Simulation summary

When Ta$_2$O$_5$ (I4/mmm) is calculated with hybrid DFT (HSE06), the theoretical band gap is 2.61 eV. Experimentally, Ta2O5 (phase not stated) has a band gap of 4.0 eV (approximate).